Simulation summary

## HfO2(-111) (monoclinic, hydroxylated, terminal OH 2.3/nm², bridging OH 2.3/nm²), MoCl5 adsorbed on a full inhibitor layer of aniline (bound by aniline + OH* → C6H6N* + H2O; 4.6 per nm²), surface cell area 1.31 nm²
transition-state theory on HSE06-D3(BJ)//r2SCAN+rVV10 results
remark: not checked against measurements; with estimated vibrations
activation energy of non-dissociative desorption at 400 °C (Arrhenius): 0.52 eV
log10[k_des,mol (s⁻¹)] at 250 °C: 11.5
log10[k_des,mol (s⁻¹)] at 400 °C: 12.7